Formula & Symmetry & Method & Remark & Result \\
\hline
CuSi₂N₃(110) slab & Cmc2₁ & r2SCAN+rVV10 & - & surface energy 2.0 J/m² \\
Sc₇GaN₇ & P3m1 & r²SCAN & the magnetic order is undecided & net magnetic moment 0.0 μB per atom \\